DFT results

chromite (FeCr2O4) was studied in GGA-PBEsol, where its E_f equals -1.70 eV/atom. In the lab, it shows a formation enthalpy of -1444.7 kJ/mol (chromite, 298 K).
ZrTa7Si8 (Amm2) was studied in GGA-PBE (remark: doubtful: it includes the strain energy of another functional's geometry), where its E_f equals -0.29 eV/atom.